First-principles data

Rb2SnAs2 (110) surface in Ibam, orthorhombic, top layer Rb, then As / r2SCAN+rVV10 / outer atoms move out from slab middle (Rb) -0.16 Å
monoclinic HfO2 in P21/c, Al on Hf's site next to a vacancy of O / PBE0 / transition level above valence band (+2/+1) 0.91 eV / transition level above valence band (+1/0) 4.66 eV / transition level above valence band (0/-1) 4.96 eV / transition level above valence band (-1/-2) 5.99 eV
CaHgI4 in P2/m / r2SCAN+rVV10 / volume 38 Å³ per atom
La2ZnTiO6 (lanthanum zinc titanate) in P2_1/c, monoclinic, niobium at the titanium position / HSE06 hybrid DFT (remark: further charges may be stable) / transition level above valence band (+1/0) 3.76 eV / transition level below conduction band (+1/0) 0.93 eV